Crystal; Space group; System; Theory; Result
orthorhombic TiNb2Al9; #69; Zn_Al (site 4 of 4), substituted fraction x = 1/27; HSE06; mean density of states in a window of roughly ±0.4 eV centred on EF 0.252 states/eV per atom
orthorhombic Nb3N; #62; -; HSE06; mean density of states in a window of roughly ±0.4 eV centred on EF 0.340 states/eV per atom
tetragonal SrGaSi; #109; C_i[0], cell size N_atoms = 30; vdW-DF2; mean density of states in a window of roughly ±0.4 eV centred on EF 0.393 states/eV per atom
hexagonal FePdNi6; #187; -; HISS; "mean density of states in a window of roughly ±0.4 eV centred on EF 0.230 states/eV per atom; spin polarization near the Fermi level -24.51 %; maximum local spin moment 3.423 μB"